First-principles data

Formula & Symmetry & Case & Functional & Remark & Result \\
\hline
NaLaAg$_{10}$ & P6/mmm & - & DFT-PBEsol & - & density of states within about 0.4 eV of the Fermi level 0.404 states/eV per atom \\
WMoSSe$_{3}$ & - & free-standing 2D crystal & DFT-r2SCAN & doubtful & ionization potential 5.36 eV \\